First-principles data

compound & case & method & remark & surface excess stress parallel to the cell edge of length 5.20 Å (positive values indicate tension) [N/m] & transverse surface stress (90° to the 5.20 Å cell axis, tensile > 0) [N/m] & magnitude of the surface shear stress along the 5.20 Å cell edge [N/m] \\
\hline
a free-standing (100) film of 8 cation layers cut from tetragonal (P42/nmc) ZrO2 & indexed on a 3.6 × 3.6 × 5.2 Å cell, with 4 H2O taken up on each face per 37 Å² cell & r2SCAN+rVV10 & not checked against measurements & -0.43 & 2.28 & 0.17 \\
free-standing (100) slab of nonpolar orthorhombic (Pbcn) HfO2 with 6 cation layers & indexed in a 4.9 × 5.7 × 5.2 Å basis, double-sided HF adsorption, 1 per side per 30 Å² cell & r2SCAN+rVV10 & not checked against measurements & -2.47 & -0.30 & 0.15 \\